1. orthorhombic barium dibromide (Pnma): r2SCAN meta-GGA energy of cohesion 4.11 eV atom⁻¹ [lab value: cohesive energy 283.2 kcal/mol (298 K)]
2. calcium tungsten oxide (I4₁/a), based on the r2SCAN crystal structure: diffusion Monte Carlo energy of cohesion 6.36 eV atom⁻¹